{"compound": "CoSe2", "space_group": "C2/m", "system": "(100) surface, 8.8 Å film", "method": "r2SCAN", "surface energy [J m⁻²]": 0.62}
{"compound": "CaCuP2 (001)", "space_group": "Cmcm", "system": "12.8 Å film", "method": "PBEsol", "remark": "doubtful: the cells may differ in a second way, such as a distortion that only some of them made, so their differences needn't come from the stated change", "surface energy [J m⁻²]": 0.54}